{"formula": "bare Au(111) substrate", "case": "ordered monolayer of the sulfonic acid C12H26O3S (R-SO3H → RSO3* + ½ H2, R = dodecyl)", "xc": "r2SCAN+rVV10 on rev-vdW-DF2 geometries", "remark": "this kind of calculation missed its lab check; without the herringbone reconstruction", "most stable coverage by energy per molecule (among 3.43, 3.92 and 4.58) [molecules/nm²]": 4.58}